Computed values

r2SCAN+rVV10 predicts that TlP (space group P21/c) has a K0 of 26 GPa.
DFT (r2SCAN) predicts that As2 Ba1 Be2 (space group P-3m1) has a K0 of 64 GPa.
DFT (PBE) gives Hf1 N2 Nd1 (space group Fd-3m) a K0 of 197 GPa.
DFT (r2SCAN) gives In1 Na1 Pt6 Zn4 (space group P4/mmm) a K0 of 166 GPa.